DFT results

- bare Cu(111), ordered monolayer of the thiol C10H5F17S (R-SH → RS* + ½ H2, R = 1H,1H,2H,2H-perfluorodecyl), 3.04 molecules per nm², 1 per cell: BEEF-vdW on rev-vdW-DF2 geometries (remark: not checked against measurements) work function of the surface without the monolayer 4.98 eV